Computed values

PBEsol predicts that orthorhombic Rb₃K₃Hg₃Te₂Se [Imm2] (external pressure of 2 GPa) has an average high-frequency dielectric constant of 7.178 and an orientationally averaged refractive index in the long-wavelength limit of 2.679.
r²SCAN+D3(BJ) gives orthorhombic Sr₂Ag₂AsPO₈ [Amm2] an average high-frequency dielectric constant of 3.308 and an orientationally averaged refractive index in the long-wavelength limit of 1.819.
PBEsol predicts that orthorhombic Al₃As₂Sb [Pmn2₁] (remark: doubtful) has an average high-frequency dielectric constant of 10.55, an average lattice thermal conductivity at room temperature of 27.08 W/(m·K), a Tr(κ_L)/3 at room temperature with zero isotopic mass variance of 27.34 W/(m·K) and an orientationally averaged refractive index in the long-wavelength limit of 3.248.
PBEsol gives trigonal RbInSbH [P3m1] (fixed RbGaSbH cell) (remark: doubtful) an average high-frequency dielectric constant of 8.311 and an orientationally averaged refractive index in the long-wavelength limit of 2.883.
r²SCAN+D3(BJ)-ATM gives monoclinic KNa₂POS₃ [Cm] (+3% equibiaxial strain in (001)) an average high-frequency dielectric constant of 3.223 and an orientationally averaged refractive index in the long-wavelength limit of 1.795.
r2SCAN gives HfO2 [C2/m] an average high-frequency dielectric constant of 3.732 and an orientationally averaged refractive index in the long-wavelength limit of 1.932. When HfO2 (phase not stated) is measured, the electronic permittivity is 4 (from refractive index squared) and the refractive index is 1.95 (infrared).
PBEsol predicts that monoclinic SrPb₅Se₆ [C2/m] (remark: doubtful) has an average high-frequency dielectric constant of 16.27 and an orientationally averaged refractive index in the long-wavelength limit of 4.034.
AK13 gives monoclinic CsKSn₂O₃ [C2] an average high-frequency dielectric constant of 3.723 and an orientationally averaged refractive index in the long-wavelength limit of 1.929.
PBEsol predicts that monoclinic Li₂LaBiSeS₃ [Pm] has an average high-frequency dielectric constant of 8.091 and an orientationally averaged refractive index in the long-wavelength limit of 2.845.
r2SCAN predicts that monoclinic Zn₃AsBr₂Cl [Pm] has an average high-frequency dielectric constant of 4.503 and an orientationally averaged refractive index in the long-wavelength limit of 2.122.
PBEsol gives LuFCl2 [C2/c] an average high-frequency dielectric constant of 3.663 and an orientationally averaged refractive index in the long-wavelength limit of 1.914.
PBEsol gives KRbI2O6 [Pm] an average high-frequency dielectric constant of 4.021 and an orientationally averaged refractive index in the long-wavelength limit of 2.005.